Simulation summary

When In3AsSb2 (Cm) is calculated with AM05, the calculated electronic band gap is 0.00 eV. When Ta5In2C3 (R-3m) is calculated with r2SCAN, the volume is 14.6 A^3/atom.